DFT results

Formula & Case & Method & Remark & Result \\
\hline
non-crystalline Ga-Zn oxide of metal composition Ga:Zn = 2:1 & Ga atom (bonded to 4 O; 3.79 Å from the defect) at an O vacancy (charge +2; the missing O was bonded to 2 Ga and 1 Zn; nearest metals Zn at 2.6 Å, Ga at 2.9 Å, Ga at 3.0 Å, Ga at 3.1 Å and Ga at 3.2 Å) & r2SCAN & such values missed their lab check; a learned potential made the glass & ⁷¹Ga C_Q -16.1 MHz; asymmetry parameter η of the electric field gradient tensor 0.81 \\
non-crystalline Ga-Zn oxide of metal composition Ga:Zn = 5:1 & Ga atom (bonded to 5 O; 3.84 Å from the defect) at interstitial H (charge +1; as a hydroxyl; nearest metals Ga at 2.5 Å, Ga at 2.5 Å, Zn at 2.5 Å, Zn at 2.5 Å and Ga at 2.6 Å) & HSE06 on r²SCAN geometries & such values missed their lab check; a learned potential made the glass; includes a lasting rearrangement of the glass & ⁷¹Ga C_Q 20.9 MHz \\
amorphous InGaZnO4 of low density (5.53 g/cm³) & Ga atom (bonded to 4 O at 1.80 to 1.91 Å) (the higher in coupling of 2 such), defect-free, quenched sample 5 & r²SCAN with semicore states & such values missed their lab check; a learned potential made the glass & ⁷¹Ga C_Q 21.3 MHz \\
amorphous-phase Ga2O3 & Ga atom (bonded to 5 O; 3.95 Å from the defect) at an O vacancy holding one H (charge +1; as H on metal; the missing O was bonded to 3 Ga; nearest metals Ga at 1.8 Å, Ga at 1.9 Å, Ga at 2.4 Å, Ga at 3.3 Å and Ga at 3.6 Å) & HSE06 on r²SCAN geometries & such values missed their lab check; a learned potential made the glass; the sign means little, as η is near 1 & ⁷¹Ga C_Q -11.0 MHz \\
a-In–Ga–Zn–O with cation ratio In:Ga:Zn = 1:3:2 & Ga atom (bonded to 4 O; 3.69 Å from the defect) at an O vacancy holding two H (charge +2; as one H on metal and a hydroxyl; the missing O was bonded to 2 In, 1 Ga and 1 Zn; nearest metals Ga at 1.7 Å, In at 2.2 Å, Zn at 2.6 Å, In at 2.7 Å and Ga at 3.7 Å) & r2SCAN & such values missed their lab check; a learned potential made the glass & ⁷¹Ga C_Q -18.3 MHz; asymmetry parameter η of the electric field gradient tensor 0.35 \\
amorphous In-Ga-Zn oxide (In:Ga:Zn = 1:2:1) & Ga atom (bonded to 5 O; 3.01 Å from the defect) at interstitial H (charge +1; as a hydroxyl; nearest metals In at 2.5 Å, Ga at 2.5 Å, In at 2.6 Å, Ga at 3.0 Å and Ga at 3.0 Å) & r2SCAN & such values missed their lab check; a learned potential made the glass; includes a lasting rearrangement of the glass & ⁷¹Ga C_Q 9.4 MHz; asymmetry parameter η of the electric field gradient tensor 0.48 \\
a-In–Ga–Zn–O with cation ratio In:Ga:Zn = 1:1:2 & Ga atom (bonded to 4 O at 1.82 to 1.87 Å) (the lower in coupling of 2 such), undefected host, quenched structure no. 6 & HSE06 on r²SCAN geometries & such values missed their lab check; a learned potential made the glass & ⁷¹Ga C_Q -6.5 MHz \\
a-In–Ga–Zn–O with cation ratio In:Ga:Zn = 2:1:1 & Ga atom (bonded to 5 O at 1.83 to 2.23 Å), undefected host, quenched structure no. 3 & LAK on r²SCAN geometries & such values missed their lab check; a learned potential made the glass & ⁷¹Ga C_Q 14.1 MHz \\